Computed values

With r²SCAN+rVV10, we obtain for the (101) surface of CoSn2 (I4/mcm) (4.1 Å film) a net magnetic moment of 0.44 μB/atom.
Calculations on ordered MoSi0.5Ge1.5 (010) (Cm) (9.8 Å slab) with r2SCAN yield a surface energy of 2.23 J/m2.
Calculations on Au6GeBi2 (P-3m1) with PBEsol yield a bulk modulus of 119 GPa.
Calculations on CoSeBr (Pmmn) with HSE06 yield a net magnetic moment of 0.00 μB/atom.